Simulation summary

1. Co-Pt-Ni compound Co2Pt3Ni (P4/mmm), Fe_Co defect (site 1 of 3), doped with 25% iron: vdW-DF-cx DOS within ~0.4 eV of EF 1.253 states/eV per atom, spin polarization ratio near the Fermi energy -37.00 %, M_tot per cell 11.63 μ_B, largest atomic spin magnetic moment 2.845 μ_B
2. titanium chromium gallium sulfide Ti2Cr2GaS8 (Imm2), neutral v_Ti defect, 26 atoms per supercell: DFT-PBEsol DOS within ~0.4 eV of EF 0.292 states/eV per atom, spin polarization ratio near the Fermi energy 61.08 %, M_tot per cell 9.81 μ_B, largest atomic spin magnetic moment 2.487 μ_B
3. nickel indium antimonide Ni2In3Sb (Fmm2): DFT-HSE06 DOS within ~0.4 eV of EF 0.364 states/eV per atom
4. Lu-Pt-Al compound LuPtAl (Pnma): DFT-PBEsol DOS within ~0.4 eV of EF 0.469 states/eV per atom
5. Ti-Pd compound TiPd3 (I4/mmm): DFT-PBEsol DOS within ~0.4 eV of EF 0.646 states/eV per atom
6. D022 TaAl3, As_Al defect (site 2 of 2), 1-in-27 replacement: vdW-DF2 DOS within ~0.4 eV of EF 0.266 states/eV per atom
7. D022 NbAl3, La_Nb defect, 1-in-9 replacement: OFR2 DOS within ~0.4 eV of EF 0.232 states/eV per atom
8. Mn-Fe-Ga compound MnFe2Ga3 (Cmmm), Zn_Fe defect, 1-in-12 replacement: DFT-r2SCAN DOS within ~0.4 eV of EF 0.368 states/eV per atom, spin polarization ratio near the Fermi energy 2.44 %, M_tot per cell 2.756 μ_B, largest atomic spin magnetic moment 3.372 μ_B